First-principles data

Calculations on rhombohedral TiBaO$_{3}$ (space group R3m, rhombohedral) with HSE06 yield a calculated smallest direct gap of 4.33 eV and a calculated E$_{g}$ (with SOC) of 3.95 eV. Experiment gives TiBaO3 (tetragonal, P4mm) a smallest direct gap of 3.05 eV (single crystal, 298 K, from k^2 extrapolation, optical absorption edge) and a band gap of 3.3 eV.